Simulation summary

Q: What does revTPSS give for tetragonal BaSrInTaO<sub>6</sub> (#139) (remark: doubtful: it includes the strain energy of another functional's geometry)?
A: The energy of mixing from Ba2InTaO6 and Sr2InTaO6 in the P4/mmm structure is 2.940 meV/atom.